r²SCAN run on Ti2CO in I41/amd, (110) surface, 9.0 Å film finished: computed energy gap = 0.00 eV
PBEsol run on Co6 Mo1 Ti1 in P4/mmm, Ti(Co)× (next to 8 Co and 4 Ti), supercell of 32 atoms finished: average outward displacement of the defect's nearest neighbors = 0.055 Å, largest displacement of a host atom = 0.141 Å